a 5-layer stack of BN in Ab Bc Cb Bc Ca stacking (stacking sequence read from the bottom up, capital letters denote anions) was studied in LDA (remark: not checked against measurements), where its VBM relative to the vacuum level above equals -5.835 eV and its conduction-band minimum (CBM) measured from the upper-surface vacuum level equals -1.881 eV.

an antiparallel bilayer of MoS2 in AbA CbC stacking (stacking sequence read from the bottom up, capital letters denote anions) was studied in r2SCAN+rVV10 (remark: not checked against measurements), where its E_VBM(Γ) − E_vac (top side) equals -5.738 eV, its layer 1 contribution to the VBM (layers counted from the bottom) equals 50 %, its layer 2 contribution to the VBM (layers counted from the bottom) equals 50 %, its energy of the conduction band bottom at K with the top-side vacuum level set to zero equals -4.390 eV, its fraction of the CBM probability density in layer 1 from the bottom equals 50 % and its fraction of the CBM probability density in layer 2 from the bottom equals 50 %.

a 4-layer stack of H-MoTe2 in AbA CaC AbA BcB stacking (sites lettered from the bottom, anions in capitals) was studied in HSE06 on r2SCAN+rVV10 geometries (remark: not checked against measurements), where its VB edge position at K relative to E_vac on the upper side equals -5.209 eV, its layer 1 contribution to the VBM (layers counted from the bottom) equals 0.00 %, its layer 2 contribution to the VBM (layers counted from the bottom) equals 0.00 %, its layer 3 contribution to the VBM (layers counted from the bottom) equals 1 %, its layer 4 contribution to the VBM (layers counted from the bottom) equals 99 % and its conduction band edge E_c at 0.60 of the Γ–K distance from the zone center, relative to the vacuum level on the upper side equals -3.854 eV.

a 4-layer stack of WSe2 in AbA BcB AbA BcB stacking (sites lettered from the bottom, anions in capitals) was studied in HSE06 on r2SCAN+rVV10 geometries (remark: not checked against measurements), where its E_VBM(Γ) − E_vac (top side) equals -5.284 eV, its layer 1 contribution to the VBM (layers counted from the bottom) equals 10 %, its layer 2 contribution to the VBM (layers counted from the bottom) equals 43 %, its layer 3 contribution to the VBM (layers counted from the bottom) equals 37 %, its layer 4 contribution to the VBM (layers counted from the bottom) equals 10 % and its conduction band edge E_c at 0.53 of the Γ–K distance from the zone center, relative to the vacuum level on the upper side equals -3.591 eV.

a 5-layer stack of WS2 in AbA BcB CaC BcB AbA stacking (stacking sequence read from the bottom up, capital letters denote anions) was studied in rev-vdW-DF2 (remark: not checked against measurements), where its VBM relative to the vacuum level above equals -5.273 eV and its conduction-band minimum (CBM) measured from the upper-surface vacuum level equals -4.199 eV.